{"compound": "MnCsCl3", "space_group": "R-3m, no. 166", "method": "DFT-LDA", "remark": "not the ground state", "formation energy from the elements [eV per atom]": -1.73, "experimental value": "formation enthalpy = -228.8 kcal/mol, or -1.984 eV/atom (MnCsCl3-I, rhombohedral, 298 K, solution calorimetry)"}
{"compound": "SbNi2AlO6", "space_group": "R3", "system": "+1% biaxial strain in the (0001) plane", "method": "DFT (PBE)", "volume per atom [Å³ per atom]": 10.4}
{"compound": "Ba3O2Te", "space_group": "I4/mmm", "method": "SevenNet-0 (machine-learned potential)", "softest optical mode frequency at q = 0 (negative if unstable) [cm⁻¹]": -118.2}
{"compound": "zinc-blende ZnS", "space_group": "F-43m, no. 216", "system": "+2% uniaxial strain along [111]", "method": "DFT (PBEsol)", "calculated lowest direct band-gap energy E_dir [eV]": 1.983, "experimental value": "unstrained ZnS (sphalerite, F-43m): band gap = 3.6 eV"}